Calculated properties

According to r2SCAN meta-GGA, LiGe in Cmcm has a formation energy of -0.26 eV per atom.